DFT results

DFT-r2SCAN run on SiGe7 [P-43m, #215] (remark: doubtful: it includes the strain energy of another functional's geometry) finished: ΔE_mix vs. Fd-3m Si and Fd-3m Ge = 7.481 meV atom⁻¹
DFT-PBEsol run on zinc-blende SiGe [F-43m] finished: ΔE_mix vs. Fd-3m Si and Fd-3m Ge = 25.02 meV atom⁻¹
DFT-PBE run on SiGe3 [P-4m2, #115] (remark: doubtful: it includes the strain energy of another functional's geometry) finished: ΔE_mix vs. Fd-3m Si and Fd-3m Ge = 14.86 meV atom⁻¹
DFT-PBEsol run on Si5Ge3 [P-43m, #215] (remark: doubtful) finished: ΔE_mix vs. Fd-3m Si and Fd-3m Ge = 11.97 meV atom⁻¹